{"formula": "rutile GeO2", "sg": "P42/mnm", "case": "vacancy-hydrogen pair (V_O–H_i), C2v-symmetric defect, net charge +1", "xc": "r²SCAN", "remark": "the H fills the vacancy", "average distance between the defect H atom and 2 neighboring Ge atoms [Å]": 1.846, "total spin moment m_spin [μ_B]": 0}